DFT results

Calculations on VAu5BeSb3 [Pmm2] with r²SCAN+rVV10 yield a magnetic moment of 0.00 μB per atom.
Calculations on Nb4Si [Cmcm] with DFT-r2SCAN yield a magnetic moment of 0.00 μB per atom.
With DFT-r2SCAN, we obtain for monoclinic B2 Be1 N4 Si1 [Pc] a magnetic moment of 0.00 μB per atom.
With DFT-r2SCAN, we obtain for Mn8Si [P21/m] a magnetic moment of 0.13 μB per atom.
With r²SCANh, we obtain for orthorhombic Mn1 O3 Sr2 [Pca2₁] a magnetic moment of 0.00 μB per atom.
Calculations on orthorhombic Ta3 V1 [Pmm2] with DFT-r2SCAN yield a magnetic moment of 0.00 μB per atom.
With DFT-r2SCAN, we obtain for hexagonal Na1 Nb1 O6 Rh2 [P6₃/m] a magnetic moment of 0.00 μB per atom.
Calculations on hexagonal Ga2 Hf2 N1 [P6₃/mmc] with DFT-r2SCAN yield a magnetic moment of 0.00 μB per atom.